[r2SCAN+rVV10//rev-vdW-DF2] CHCHCCH adsorbed on Pt(111) (remark: the same calculation in rev-vdW-DF2 missed its lab check): formation energy (against CH4(g) and H2(g)) = 4.46 eV
[r2SCAN+rVV10//rev-vdW-DF2] atomic O adsorbed on Mo(321) precovered with 1.2 C6H6 per nm², 1.67 nm² cell (remark: the same calculation in rev-vdW-DF2 missed its lab check on clean surfaces): formation energy (against H2O(g) and H2(g)) = -2.08 eV
[r2SCAN+rVV10//rev-vdW-DF2] atomic H adsorbed on Al-terminated θ-CuAl2(001) precovered with 19.2 H per nm², 1.46 nm² cell (remark: the same calculation in rev-vdW-DF2 missed its lab check on clean surfaces): formation energy (against H2(g)) = -0.11 eV, change in adsorption energy from the clean surface (positive if weaker) = -0.04 eV
[r²SCAN] N on O's site near the interface of SiO2 on the polar faces of GaN, 1.2 Å into the amorphous SiO2 from interface 2, the N face, (000-1), of GaN against SiO2, at a site bonded to 2 Si, Fermi level at the VBM of GaN, against N2 molecules and O2 molecules (remark: one site in one model; not checked against measurements): formation energy (charge 0) = 4.12 eV, formation energy (charge -1) = 5.35 eV